With DFT-HSE06, we obtain for the point defect Cu(i) in alpha-alumina (space group R-3c, #167) (charge +2, spin 1/2, about Ci symmetry, nucleus: Al with 6 O at 1.82 to 2.08 Å, 2.84 Å from the atom with the most spin, mean of 2 alike) an aluminum-27 nuclear quadrupole coupling eQV_zz/h of -2.81 MHz, an EFG asymmetry parameter η of 0.44 and an atomic spin population (Voronoi partitioning) of 0.000 electrons.

Calculations on the (V(N) + C(N)) complex in wurtzite aluminum nitride (space group P63mc, #186) (charge -1, spin 1/2, about Cs symmetry, nucleus: Al with 2 N at 1.90 Å and 1 C at 1.92 Å, 3.15 Å from the atom with the most spin) with DD-PBE0 on HSE06 geometries yield an aluminum-27 nuclear quadrupole coupling eQV_zz/h of 12.5 MHz and an atomic spin population (Voronoi partitioning) of 0.141 electrons.